* Ti4ZnInN2 (P-6m2), N-site C, substitution level 1/8: HSE06 hybrid DFT substitution energy 1.34 eV
* LaPt4CuGa2 (R-3m), (11-20) surface plane, 10.6 Å slab: BEEF-vdW (remark: doubtful: it includes the strain energy of another functional's geometry) surface energy 1.15 J/m2
* WAgCu (I4mm): EAM (force field) shear modulus (Hill average) 39.45 GPa, Young's modulus (Hill average) 106.9 GPa, elastic constant C11 218.3 GPa, elastic constant C12 70.27 GPa, elastic constant C13 102.7 GPa, elastic constant C33 134.9 GPa
* Ta5S8, Ta-site Mo (site 1 of 3) in a sheet, substitution level 1/10: vdW-DF-cx (remark: doubtful: it includes the strain energy of another functional's geometry) substitution energy 0.55 eV
* Ga6AlAs4Sb3 (P1), As-site P (site 2 of 4), substitution level 1/8: HSE06 hybrid DFT theoretical widest gap near the Fermi level 1.065 eV, theoretical gap between filled and empty levels 1.065 eV
* AuCu5Sn4Bi2 (P3m1): r2SCAN meta-GGA lattice constant a 4.261 Å, lattice constant c 15.48 Å
* Sc4MnCrCo6 (C2/m): PBEsol+DMFT largest lasting moment of a d shell in the paramagnet 3.464 μB, largest instantaneous moment of a d shell 3.637 μB
* Ag2CO3 (P-6), C-site B (site 1 of 3), substitution level 1/6: DFT (PBEsol) (remark: doubtful) net spin moment of the cell 0.248 μB, largest spin moment on one atom 0.014 μB
* Ba3Al2GeSi, (100)-oriented film, ~11 Å thick, indexed on the ordered crystal's axes, outermost Al replaced by Cd: DFT (PBEsol) mean distance to the nearest neighbour 2.925 Å, height between the outermost atoms 9.261 Å, distance from a replaced site to the nearest atom of the rest of the film 2.692 Å
* Mn2FeAl3 (P4/mmm), (101) surface plane, 10.8 Å slab: r2SCAN meta-GGA (remark: doubtful: it includes the strain energy of another functional's geometry) surface energy 1.83 J/m2
* ZrNbV4 (F-43m), Zr-site Hf, substitution level 1/4: DFT (PBEsol) substitution energy -0.16 eV
* Sr3As2 (Immm), (010) surface plane, 11.9 Å slab: DFT-LDA electron affinity 2.09 eV